First-principles data

rev-vdW-DF2//r2SCAN+rVV10 run on Cl-terminated α-cristobalite SiO2(101) (4.9 Cl nm⁻²), etch step (*O)SiCl3 + HF(g) → *OH + SiCl3F(g) (HF breaking the last Si-O back bond; once the site has reacted with 2 HCl), in-plane cell area of 1.63 nm² (remark: not checked against measurements) finished: reactant adsorption energy (negative if bound) = -0.26 eV, ΔE (separated reactants → separated products) = -0.07 eV, reaction energy E_rxn (separated reactants to separated products, best of the sites sampled) = -0.10 eV, reaction energy from separated reactants to adsorbed products = -0.38 eV, desorption energy E_des of the volatile product = 0.31 eV